Computed values

When RuCuAl2 (space group P4/mmm) is calculated with DFT (r2SCAN), the V/N is 13.0 Å³ per atom.